First-principles data

## an O vacancy with added H and F near the interface of Al2O3 on GaN(0001), 0.8 Å into the amorphous Al2O3 from interface 1, the Ga face, (0001), of GaN against Al2O3
DFT-r2SCAN results
remark: one site in one model; this method missed its lab check
length of the O-H bond, charge +2: 0.978 Å
harmonic O-H stretching-mode wavenumber (q = +2): 3518 cm-1
anharmonic O–H stretch-mode frequency at charge state +2: 3295 cm-1
harmonic O-D stretch wavenumber at charge state +2: 2561 cm-1
anharmonic ν(O-D), q = +2: 2443 cm-1

## substitutional C on an O site with added H near the amorphous Al₂O₃/amorphous InGa₃Zn₂O₈ interface, 1.8 Å from interface 1 on the amorphous InGa₃Zn₂O₈ side
DFT-r2SCAN results
remark: one site in one model; the passivant doesn't stay bonded at the defect; this method missed its lab check
length of the O-H bond, charge +7: 1.008 Å
harmonic O-H stretching-mode wavenumber (q = +7): 2890 cm-1
anharmonic O–H stretch-mode frequency at charge state +7: 2392 cm-1
harmonic O-D stretch wavenumber at charge state +7: 2104 cm-1
anharmonic ν(O-D), q = +7: 1855 cm-1